DFT results

## titanium silicon carbide (space group P63/mmc, No. 194), migration of the Os interstitial
RPBE on r2SCAN geometries results
remark: not checked against measurements
barrier to migration parallel to the (001) plane: 1.09 eV
E_m (3D), upper bound: 8.64 eV
solution energy at the highest saddle point, relative to bulk Os: 2.16 eV

## amorphous In-Ga-Zn oxide (In:Ga:Zn = 1:4:1), H atom (neighbours Zn at 1.79 Å (which has 3 O), In at 1.90 Å (5 O); nearest O at 2.48 and 2.63 Å) at an O vacancy holding one H (charge -1; as H on metal; the missing O was bonded to 1 In, 1 Ga and 1 Zn; nearest metals Ga at 1.5 Å, In at 1.8 Å, Zn at 2.3 Å, In at 3.4 Å and Ga at 3.6 Å)
DFT-r2SCAN results
remark: such values missed their lab check, which had only other elements; a learned potential made the glass; metals trap two of the electrons, and in HSE06 such forms are almost never as stable as charge +1
quadrupolar coupling C_Q(²H): 0.037 MHz
asymmetry parameter of the nuclear quadrupole interaction: 0.83

## an adlayer of atomic O on Al-terminated NiAl(100), 1.0 nm² cell
rev-vdW-DF2 results
remark: not checked against measurements; the surface itself rearranges
E_form per adsorbate (mean, 12.1 nm⁻², O2(g) reference): -4.48 eV

## hydrogenated amorphous carbon (a-C:H) with 36% H (modelled as C96H54), reaction C-C + HBr → C-Br + H-C of one molecule with one C-C bond, at one 1.58 Å bond picked for a low transition state, with the attacked C bonded to 4 C, and the leaving C to 1 H and 2 C at angles of 110° and 125° to the bond
r2SCAN+rVV10 results
remark: this method missed its lab check on reaction energies; the glass is a bond-switching model
ΔG of reaction at 25 °C, 1 bar per gas: 0.87 eV
ΔG of reaction at 400 °C, 1 bar per gas: 1.50 eV
ΔG of reaction at 900 °C, 1 bar per gas: 2.31 eV

## Nb2N (space group P-31m), Os migration by the interstitial mechanism
DFT-r2SCAN results
remark: not checked against measurements
barrier to migration parallel to the (001) plane: 2.26 eV
E_m (3D): 2.99 eV
solution energy at the highest saddle point, relative to bulk Os: 7.40 eV

## silicon, C in an interstitial position neighboring substitutional Zn (C_i–Zn_Si), net spin 1 μB at charge -1 and 0 μB at charge -2, in a metastable form at charge -1
DFT-HSE06 results
remark: the same atoms are lower as another defect
offset ΔQ of the potential energy curve minima for charge states -1 and -2: 0.93 amu^½ Å
largest atom displacement on changing charge state, -1/-2: 0.10 Å

## an extra Sb atom in amorphous Cu50Ta50, relaxed from the largest voids, mean over sites
RPBE on r2SCAN geometries results
remark: the same calculation in r2SCAN missed its lab check; a learned potential made the glass; single hops understate the barrier to diffusion
single-hop diffusion barrier, easiest hop: 1.02 eV

## the reaction Co(acac)2(g) → Co(s) + 3 C2H4(g) + 4 CO(g) + H2(g), acac: acetylacetonate
r2SCAN+rVV10//rev-vdW-DF2 results
remark: this method missed its lab check, putting depositions too far uphill
electronic energy of reaction: 7.76 eV
free energy change of the reaction at 200 °C, 1 bar of each gas: 1.84 eV
free energy change of the reaction at 300 °C, 1 bar of each gas: 0.75 eV
free energy change of the reaction at 400 °C, 1 bar of each gas: -0.32 eV

## OsAl (space group Pm-3m, No. 221), vacancy-assisted W migration, on Al's site, paired with a vacancy of Al
PBEsol on r2SCAN geometries results
remark: not checked against measurements; activation energies built on it missed their lab check
E_m (3D): 5.45 eV
peak energy of the highest impurity–vacancy exchange step, measured from the most strongly bound impurity–vacancy pair: 5.45 eV

## loss of one H atom from adsorbed HCOOH to the Ir(111) surface, leaving HCOO* and H*, at a CH2CHCH2 precoverage of 2.9 per nm², 1.03 nm² cell
harmonic transition-state theory on RPBE//rev-vdW-DF2 results
log₁₀(k_−1/s⁻¹), reverse step, per site with θ = 1 for each reacting adsorbate, T = 300 °C: 10.0

## tantalum nitride (space group Fm-3m, No. 225), cleavage fracture on (111) planes, cut between atomic planes 1.27 Å apart, with Ta outermost on one side and N on the other
r2SCAN+rVV10 on r2SCAN geometries results
remark: not checked against measurements; in r2SCAN the structure is unstable, or nearly so, even before it's strained; the slab has begun to turn into another phase
sum of the unrelaxed surface energies of the two cleavage faces (γ_1 + γ_2): 6.45 J m⁻²

## bare Mo(110) surface, band of the skeletal bend at CH bonded to two C and two Mo (2 modes per cell) at the reacting site after the step RuCp2 → Ru(C5H5)* + C5H5*, 1.1 nm² cell
r2SCAN+rVV10 results
remark: the product may have lower forms
relative weight of the specified vibration in the band: 68 %